Computed values

Within r²SCAN, MgP₄ (magnesium tetraphosphide) [P2₁/c, no. 14] is found to have a bulk modulus of 64 GPa.
Within Boltzmann equation in r2SCAN+rVV10, P₂Te₃ [P2₁/c, no. 14] (remark: relaxed again to an a axis 6% longer than its try's) is found to have a share of the lattice thermal conductivity that is tunnelling between modes at 300 K by the Boltzmann equation in r2SCAN of 5.09 %, a ratio of the best direction's lattice thermal conductivity to the worst's at 300 K by the Boltzmann equation in r2SCAN of 4.25, a lattice thermal conductivity in r2SCAN with dispersion forces at 300 K in the worst direction of 0.64 W/(m K), a mean width of the phonons, as a share of their frequency, in r2SCAN with dispersion forces at 300 K of 1.2 % and a mean lattice thermal conductivity at 300 K by the Boltzmann equation in r2SCAN of 1.57 W/(m K).
TiRh₃ [Pm-3m, no. 221] was studied in r2SCAN, for the best-conducting or the mean polarisation (remark: above a zero of ε1 at 0.76 eV that is too damped to count), where its energy of the lowest plasmon for the best-conducting or the mean polarisation equals 9.70 eV.
Within G0W0 with spin-orbit coupling, Sc3Ga5O12 [Ia-3d] is found to have a calculated band gap of 6.28 eV.
Within HSE06, stannite-type copper magnesium tin selenide is found to have a calculated band gap of 1.04 eV.
Within r²SCAN, Sr₃Pt₃Si [C2/m, no. 12] is found to have a mean ε2 of the transitions between bands from 800 to 2500 nm of 26.8, a mean absorption of a small sphere in water from 700 to 1350 nm of 7.9 μm² per μm³ and a mean absorption of a small sphere in water from 400 to 700 nm of 19.1 μm² per μm³.
KFeF₄ (potassium tetrafluoroferrate(III)) [Cmcm, no. 63] (element: Fe) was studied in r2SCAN+U+V, where its mean U by linear response in r2SCAN equals 4.28 eV and its mean V to the ligands by linear response in r2SCAN equals 1.13 eV.
Within r²SCAN, a LuHgIn(10-12) slab [P-62m, no. 189] is found to have a work function of 3.95 eV.
Cu₂MgSiTe₄ [I-42m, no. 121] (gap: HSE06) was studied in r2SCAN with the gap of HSE06, with independent particles, where its highest principal long-wave refractive index equals 2.96 and its energy of the single oscillator that stands for its dispersion equals 3.9 eV.
Within r²SCAN, Y₄Pd₃Al₁₆ [P4/mmm, no. 123] is found to have a bulk modulus of 97 GPa.
Within r2SCAN+rVV10, BiSb2Se3 [P-3m1] is found to have a density of 6.63 g/cm³, an energy above competing phases of 15 meV/atom, a cohesive energy of 2.99 eV/atom and a states at Fermi level of 0.04 per eV per atom.
YCoSi₂ [Cmcm, no. 63] was studied in r²SCAN, where its least Grüneisen parameter of a zone-centre line above 50 cm⁻¹ equals 1.15, its highest zone-centre line's Grüneisen parameter equals 1.83, its highest zone-centre line's slope with pressure equals 5.89 cm⁻¹ per GPa, its highest vibration at Γ, without the longitudinal shift equals 418 cm⁻¹, its highest Raman-active line's slope with pressure equals 5.89 cm⁻¹ per GPa and its bulk modulus under hydrostatic pressure equals 130 GPa.
Within HSE06 with independent particles, Cu₂SiSe₃ [Cc, no. 9] is found to have an electronic permittivity by independent particles on HSE06's bands of 7.73 and an absorption coefficient at 248 nm on HSE06's bands of 75.81 per μm.
Within r²SCAN, Cr₅Se₆S₂ [P-3m1, no. 164] is found to have a gain of a non-collinear order over the lowest collinear one of 0.0 meV per magnetic atom, a gain of a non-collinear order with the crystal held of 0.0 meV per magnetic atom, a gain of a non-coplanar order over the lowest flat or collinear one of 0.0 meV per magnetic atom, a gain of the lowest order found, collinear or not, over the try's own of 0.0 meV per magnetic atom, a net moment per magnetic atom with spins free to turn of 1.64 μB and a magnetisation with spins free to turn of 0.37 T.
Pt2In3 [P-3m1] was studied in r²SCAN, where its plasma energy in r2SCAN equals 5.40 eV, its resistivity at 300 K of a square wire 8 nm wide in r2SCAN equals 23.7 μΩ cm, its phonon-limited resistivity at 77 K by Ziman's formula in r2SCAN equals 1.90 μΩ cm, its Drude lifetime of the electrons at 300 K in r2SCAN equals 18.4 fs, its rise of the phonon-limited resistivity with temperature at 300 K in r2SCAN equals 0.344 % per K and its ratio of the highest to the lowest resistivity by direction in r2SCAN equals 1.86.
Within PBEsol, Nb₂CS MAX phase is found to have a logarithmic mean energy of the phonons that couple of 23.3 meV, a London penetration depth without defects of 49 nm, a coherence length without defects of 96 nm, a spread of the superconducting gap over the Fermi surface of 32 % and a product of λ and the phonons' mean square energy of 671 meV².
ilmenite-type lithium niobate [R-3, no. 148] was studied in r²SCAN, where its shear modulus equals 40.7 GPa and its Young's modulus equals 106 GPa. Experiment gives LiNbO3 (R3c) a shear modulus of 68 GPa and a Young's modulus of 170 GPa.
Pa₃Ru₉B₂ [P-3m1, no. 164] was studied in r²SCAN, where its magnetic moment equals 0.00 μB/atom.
Within r²SCAN, a K₂PtC₂(11-20) slab [P-3m1, no. 164] is found to have a surface energy of 0.41 J/m2.
Within r2SCAN+D4, the (001) surface of ZrS3 [P21/m] is found to have an ionization potential of 6.30 eV.
Within r²SCAN, a CaSmMgNbO₆(10-1) slab [Pc, no. 7] is found to have a surface energy of 1.50 J/m2.
Within r2SCAN+D4, C₆H₂F₄ (tetrafluorobenzene) [P2₁/c, no. 14] is found to have a density of 1.90 g/cm³ and an energy above competing phases of 319 meV/atom.
Within r2SCAN+rVV10, RbCuO [I4/mmm] is found to have a shear modulus of 13 GPa and a Young's modulus of 34 GPa.
Within r²SCAN, Sc3Mg4Al [Im-3m] is found to have a width of the hyperbolic range of photon energy of 0.00 eV, a chroma C* of 1, a lightness L* of 80, a redness a* of 1, a yellowness b* of 0.0 and a least plasma energy over polarisations of 3.73 eV.